DFT results

compound  symmetry  functional  lowest optical phonon at the zone centre (negative if imaginary) [cm⁻¹]
tetragonal Sn1 Te4 Zn2  I4̄  r2SCAN meta-GGA  54.08
HfCl4  I-42m  rVV10  68.99
cubic Au2 Ga1 Zr1  Fm3̄m  PET-OMat-S (machine-learned potential)  85.34
rhombohedral Al1 O2 Pd1  R3̄m  HSE06 hybrid DFT  184.9